Q: What does DFT-LDA give for ordered Mg<sub>0.2</sub>Cd<sub>0.8</sub>O (space group No. 87)?
A: The electronic density of states near the Fermi level (within about 0.2 eV) is 0.134 states/eV per atom.